Computed values

At the PBEsol+D3(BJ) level, the (100) face of InGa4PAs4 (space group #44) (8.1 Å film) shows an ionisation energy of 4.86 eV.

At the HSE level, chlorine replacing sulfur (ClS) (site 1 of 2) in ordered CdS0.6Se0.4 (space group #71) (1 in 9) shows a ΔE_sub of -0.45 eV.

At the HSE level, the (010) face of Sr3Ir2Ga4 (space group #12) (4.5 Å film) shows a density of states N(E) averaged over approximately E_F ± 0.2 eV of 0.385 states/eV per atom.

At the GGA-PBEsol level, Nb substituting for Hf in a sheet of HfTiS4 (1 in 6) (remark: doubtful) shows a work function φ of 5.57 eV.